According to r2SCAN, a neutral P-site vacancy in InP (calculated in a cell of 32 atoms) (remark: doubtful) has a net spin magnetization integrated over the cell of 0.333 Bohr magnetons and a largest on-site spin moment of 0.015 Bohr magnetons.

At the PBEsol level, Bi at the Be position in B3 BeS (6.25% Bi doping) (remark: doubtful: the moment doesn't fit the electron count, so bands are partly filled on this k-mesh) shows a net spin magnetization integrated over the cell of 0.778 Bohr magnetons and a largest on-site spin moment of 0.110 Bohr magnetons.

At the LAK level, Bi at the S position (site 2 of 3) in Sr2SiS4 [P2_1/m, #11] (site fraction 1/16) shows a net spin magnetization integrated over the cell of 1 Bohr magnetons and a largest on-site spin moment of 0.360 Bohr magnetons.

According to r2SCAN+D3(BJ)-ATM, a neutral Br interstitial in Li5NBr2 [Immm] (40-atom cell) has a net spin magnetization integrated over the cell of 1 Bohr magnetons and a largest on-site spin moment of 0.675 Bohr magnetons.

At the r2SCAN level, a neutral Ga-site vacancy in InGaAl2N4 [I-42m, #121] (calculated in a cell of 32 atoms) shows a net spin magnetization integrated over the cell of 3 Bohr magnetons and a largest on-site spin moment of 0.557 Bohr magnetons.

At the r2SCAN level, Mn at the Na position (site 2 of 2) in Na2YInI6 [R3, #146] (site fraction 1/6) shows a net spin magnetization integrated over the cell of 4 Bohr magnetons and a largest on-site spin moment of 4.168 Bohr magnetons.

According to r2SCAN+rVV10, Cl at the S position (7-fold site) in Na2PtS2 [Cmc2_1, #36] (site fraction 1/12) has a net spin magnetization integrated over the cell of 1 Bohr magnetons and a largest on-site spin moment of 0.239 Bohr magnetons.

According to PBEsol, a neutral Rb self-interstitial in RbCrSe2 [R-3m, #166] (calculated in a cell of 28 atoms) (remark: doubtful: the moment doesn't fit the electron count, so bands are partly filled on this k-mesh) has a net spin magnetization integrated over the cell of 21.81 Bohr magnetons and a largest on-site spin moment of 3.046 Bohr magnetons.

At the r2SCAN level, Mn at the Ti position in TiPdSi [Pnma, #62] (12.5% Mn doping) (remark: doubtful: the moment doesn't fit the electron count, so bands are partly filled on this k-mesh) shows a net spin magnetization integrated over the cell of 3.253 Bohr magnetons and a largest on-site spin moment of 3.903 Bohr magnetons.

According to r2SCAN+rVV10, O at the F position in rutile NiF2 [P4_2/mnm, #136] (site fraction 1/16) has a net spin magnetization integrated over the cell of 1 Bohr magnetons and a largest on-site spin moment of 1.807 Bohr magnetons.

At the r2SCAN+D3(BJ) level, Cu at the Mg position (site 2 of 3) in Mg3CdZn4S8 [Cm, #8] (site fraction 1/6) (remark: doubtful: the moment doesn't fit the electron count, so bands are partly filled on this k-mesh) shows a net spin magnetization integrated over the cell of 0.894 Bohr magnetons and a largest on-site spin moment of 0.385 Bohr magnetons.

According to PBEsol, Ge substituting for Al in YAlO3 [Pnma] (1 in 8) has a net spin magnetization integrated over the cell of 1 Bohr magnetons and a largest on-site spin moment of 0.287 Bohr magnetons.

At the PBEsol level, As at the O position in geikielite (MgTiO3) [R-3, #148] (site fraction 1/24) shows a net spin magnetization integrated over the cell of 1 Bohr magnetons and a largest on-site spin moment of 0.352 Bohr magnetons.

At the r2SCAN level, a neutral Na self-interstitial in NaSrCuF6 [P312, #149] (calculated in a cell of 27 atoms) shows a net spin magnetization integrated over the cell of 5 Bohr magnetons and a largest on-site spin moment of 1.215 Bohr magnetons.

According to r2SCAN, a neutral P-site vacancy in PBr5 [Pbcm, #57] (calculated in a cell of 48 atoms) has a net spin magnetization integrated over the cell of 1.001 Bohr magnetons and a largest on-site spin moment of 0.236 Bohr magnetons.

According to r2SCAN+D3(BJ)+SOC, Sc at the Cu position in CuSiO3 [Pmma, #51] (25% Sc doping) (remark: not the ground state; doubtful: the moment doesn't fit the electron count, so bands are partly filled on this k-mesh) has a net spin magnetization integrated over the cell of 1.219 Bohr magnetons, a largest on-site spin moment of 0.645 Bohr magnetons and a largest absolute orbital contribution to an atom's magnetic moment of 0.025 Bohr magnetons.

According to LDA+U, Pt at the vanadium position in scheelite-type YVO4 [I4_1/a, #88] (site fraction 1/4) has a net spin magnetization integrated over the cell of 1 Bohr magnetons and a largest on-site spin moment of 0.349 Bohr magnetons.

According to HSEsol, Zr at the Hf position in ScHfCoZn [P4mm, #99] (25% Zr doping) (remark: doubtful) has a net spin magnetization integrated over the cell of 4.198 Bohr magnetons and a largest on-site spin moment of 1.716 Bohr magnetons.

At the PBEsol level, Ge at the P position in a sheet of CaPS3 (site fraction 1/6) shows a net spin magnetization integrated over the cell of 1 Bohr magnetons.

At the r2SCAN level, a neutral Mo-site vacancy (site 4 of 4) in Mo4S7Te [P3m1, #156] (calculated in a cell of 36 atoms) (remark: doubtful) shows a net spin magnetization integrated over the cell of 0.320 Bohr magnetons and a largest on-site spin moment of 0.085 Bohr magnetons.

At the PBEsol level, C at the N position (site 2 of 5) in GaAl5N5P [Cm, #8] (site fraction 1/15) (remark: doubtful) shows a net spin magnetization integrated over the cell of 0.333 Bohr magnetons and a largest on-site spin moment of 0.045 Bohr magnetons.

According to r2SCAN+rVV10, Nb substituting for W (next to 6 Se) in W3MoSe3Te5 [P3m1] (1 in 9) (remark: doubtful) has a net spin magnetization integrated over the cell of 0.134 Bohr magnetons and a largest on-site spin moment of 0.035 Bohr magnetons.

At the LDA level, Au at the Zn position (site 1 of 2) in Zn2SiO4 [R-3, #148] (site fraction 1/12) shows a net spin magnetization integrated over the cell of 1 Bohr magnetons and a largest on-site spin moment of 0.413 Bohr magnetons.

At the optPBE-vdW level, Cr at the S position in GaS [R-3m, #166] (7.14% Cr doping) shows a net spin magnetization integrated over the cell of 4.002 Bohr magnetons and a largest on-site spin moment of 3.664 Bohr magnetons.